BaSr₃Mn₂Ti₂O₁₂ in No. 115, neutral O monovacancy; r2SCAN meta-GGA; net moment change per monovacancy (ΔM_vac): 1.19 μB